Computed values

formula & symmetry & functional & energy of formation [eV/atom] \\
\hline
CaCu2GaGe & I4mm & DFT-PBEsol & -0.37 \\